crystal, space group, system, theory, remark, result
NbCrN2, P4/mmm, "+3% uniaxial strain along [100], other dimensions held", r²SCAN, -, density of states within about 0.2 eV of the Fermi level 0.460 states/eV per atom; mean Fermi velocity 5.721 10⁵ m/s; spin polarisation near the Fermi level 19.26 %; largest spin moment on one atom 2.977 μB
ZnAl2P2I2, Fmm2, "C2 configuration, 100% heteroatomic pairs", r²SCAN, doubtful: it includes the strain energy of another functional's geometry, energy relative to the C2 order with 50% unlike pairs -7.640 meV/atom
ordered MgS0.5Se0.5, P4/mmm, [110] axis strained uniaxially by -0.75%, GGA-PBE, -, lowest optical phonon at the zone centre (negative if imaginary) 100.6 cm⁻¹
GeSi3, R3m, +2% biaxial strain in the (0001) plane, DFT-LDA, -, lowest optical phonon at the zone centre (negative if imaginary) 94.80 cm⁻¹